With r2SCAN+D4, we obtain for silver(II) sulfate (#2) a net magnetic moment μ of 0.0 μB/atom.
Calculations on FeCoCuO4 (#74) with r2SCAN+U yield an E_form of -1.2 eV/atom.
With r2SCAN, we obtain for ZrScSiP (#63) a cell volume per atom of 18 Å3/atom.
With r2SCAN+U, we obtain for Ti4Ca3F22 (#3) a density ρ of 2.54 g/cc and a formation energy with respect to competing phases of 9 meV/atom.